| Formula | Space group | Case | Functional | Remark | Result |
|---|---|---|---|---|---|
| amorphous In-Zn-O with In:Zn = 1:2 | - | O atom (bonded to 2 In and 2 Zn; 2.85 Å from the defect) (the higher in coupling of 2 such) at an O vacancy with two H 4.1 and 4.2 Å away (charge 0; as two H on metals; the missing O was bonded to 4 In; the metals nearest to the vacant site are In at 2.3 Å, In at 2.6 Å, In at 2.6 Å, In at 2.8 Å and Zn at 3.0 Å) | LAK on r2SCAN geometries | such values missed their lab check; a learned potential made the glass | quadrupole coupling C_Q of ¹⁷O 2.72 MHz |
| Ni3Si | Pm-3m | Ag on Si's site | r²SCAN | not checked against measurements | solution energy (against bulk Ag and bulk Si) 3.42 eV |
| elementary step SiH₃Cl* → SiH₂Cl* + H* on CoSi(100) (Co/Si termination, PF₃ precoverage 4.3 nm⁻²) | - | simulation cell of 1.17 nm² in the surface plane | harmonic transition-state theory on RPBE//rev-vdW-DF2 | it may split as it lands | log10 of the forward rate constant in s⁻¹ (200 °C) 10.9; log10 of the forward rate constant in s⁻¹ (300 °C) 11.2; log10 of the forward rate constant in s⁻¹ (400 °C) 11.5 |
| SiH₃-SiH₃ as a silicon cluster model, Si-Si bond oxidized by HO₂⁻(aq) | - | 6 additional explicit water molecules, 1 M etchant, stepwise oxidation | ωB97M-V/C-PCM//B3LYP-D4 | this method missed its lab check; the change with temperature is unreliable | log10 of the Eyring rate per bond in s⁻¹ (80 °C, 1 mol/L of etchant) 2.7 |
| a-InGaZnO (In:Ga:Zn = 1:2:1) | - | O atom (bonded to 2 Ga and 2 Zn; 3.63 Å from the defect) at an O vacancy holding two H (charge 0; as two H on metals; the missing O was bonded to 2 In, 1 Ga and 1 Zn; nearest metals Zn at 2.1 Å, In at 2.2 Å, Ga at 2.3 Å, In at 2.4 Å and In at 3.3 Å) | LAK on r2SCAN geometries | such values missed their lab check; a learned potential made the glass | quadrupole coupling C_Q of ¹⁷O 1.62 MHz |
| gaseous Mn(MeCp)(CO)3 | - | name: tricarbonyl(methylcyclopentadienyl)manganese | binary-encounter-Bethe (BEB) theory on Hartree-Fock orbitals with an ωB97M-V threshold | not checked against measurements; its ionization threshold is unsure | electron-impact ionization rate coefficient (Maxwellian electrons, kT = 2 eV) 8.1e-16 m³/s |
| AlN | - | hafnium-zirconium pair (Hf_Al–Zr_Al), charge q = 0, electron spin 1, symmetry ≈ Cs | r2SCAN on HSE06 geometries | the ground state is unsure | net spin on all the Al atoms 0.27 electrons; net spin on all the Hf atoms 0.47 electrons; net spin on all the N atoms 0.51 electrons; net spin on all the Zr atoms 0.75 electrons |
| amorphous Ga-Zn-O with Ga:Zn = 1:5 | - | O atom (bonded to 1 Ga and 3 Zn; 2.70 Å from the defect) at interstitial H (charge -1; as a hydroxyl; nearest metals Zn at 2.4 Å, Zn at 2.5 Å, Zn at 2.5 Å, Zn at 2.6 Å and Ga at 2.8 Å) | r²SCAN | not checked against measurements; a learned potential made the glass; metals trap two of the electrons, and in HSE06 such forms are almost never as stable as charge +1; includes a lasting rearrangement of the glass; without the cell's charged background, about 0.2 eV higher per unit of positive charge; with the core hole its sign may differ | initial-state O 1s binding-energy shift (relative to its element's mean in the defect-free film) 0.24 eV; initial-state O 1s binding-energy shift (relative to the same atom without the defect) 0.11 eV |
| substitutional Si on the Co sublattice at the B20 CoSi(001)/bcc Ta(110) coincidence interface | - | one antisite per 1.15 nm² of interface, 6:15 surface-cell match, rotation angle 1°, Ta under 2.7% and -3.2% in-plane strain | PBEsol | not checked against measurements; an idealized interface, with no sites tried inside the Ta; the interface was relaxed in a higher electronic state | segregation energy from a substitutional site in bulk CoSi (negative if bound) (most stable site) -1.96 eV |
| adsorbed MoCl₅ on β-Ga₂O₃(010) after fluorination to 2.9 terminal plus 8.7 bridging F per nm² | - | coverage 0.73 per nm², reacted: split into MoFCl4 (with F from the surface, on F and Ga) and Cl (on Ga), 1 Mo-Cl bond opened | HSE06-D3//r2SCAN+rVV10 | not checked against measurements; the surface is metastable, as it has a lower form; other products may be lower | reactive adsorption energy from the gas (negative if exothermic) -2.07 eV |
| amorphous Ga-Zn-O with Ga:Zn = 2:1 | - | Ga atom (bonded to 5 O; 3.54 Å from the defect) at interstitial H (charge -1; as H on metal; nearest metals Zn at 1.7 Å, Ga at 1.7 Å, Ga at 2.8 Å, Ga at 3.0 Å and Ga at 3.4 Å) | r²SCAN | such values missed their lab check; a learned potential made the glass; usually not the lowest form at this charge | quadrupole coupling C_Q of ⁷¹Ga -20.0 MHz; field-gradient asymmetry η 0.74 |
| CCHCHCO on the (111) surface of platinum | - | - | rev-vdW-DF2 | - | net Bader charge on the adsorbate -0.16 e; work function change on adsorption (one adsorbate per 1.29 nm²) -0.44 eV; highest harmonic wavenumber of the adsorbate 3078 cm-1 |
| ligand redistribution ZnH(C₂H₅)(g) + SiH₄(g) → ZnH₂(g) + SiH₃CH₂CH₃(g) | - | - | transition-state theory with Eckart tunneling on PBE0-D3(BJ)//ωB97X-D3(BJ) | not checked against measurements | log10 of the rate constant in cm³ molecule⁻¹ s⁻¹ (100 °C, high-pressure limit) -30.2; log10 of the rate constant in cm³ molecule⁻¹ s⁻¹ (200 °C, high-pressure limit) -26.6; log10 of the rate constant in cm³ molecule⁻¹ s⁻¹ (300 °C, high-pressure limit) -24.2; log10 of the rate constant in cm³ molecule⁻¹ s⁻¹ (400 °C, high-pressure limit) -22.5 |
| hydroxylated α-Al2O3(0001), with 15.3 bridging OH per nm² | - | band of the antisymmetric Si-C stretch of CH3 bonded to Si (mixed with the Al-O stretch of OH bonded to two Al; rock of CH3 bonded to Si; 2 modes per cell) at the reacting site before the step O-SiMe3* + AlMe3 → O-AlMe2* + SiMe4 (earlier: SiMe3(NMe2) binds at O-H and loses NMe2 as HNMe2), 1.4 nm² cell | r2SCAN+rVV10 | such values missed their lab check in r2SCAN+rVV10 | harmonic wavenumber of the band's lowest mode 660 cm-1; harmonic wavenumber of the band's highest mode 667 cm-1 |
| Ni diffusion in bulk Cu | - | - | r²SCAN | this method missed its lab check | migration barrier of the pair of substitutional Ni and a vacancy on Cu sites 1.14 eV |
| Ru | P63/mmc | interstitial S, most stable site, S next to 6 Ru | r²SCAN | rough, from a coarse k-mesh | relaxation volume 18.3 Å³ |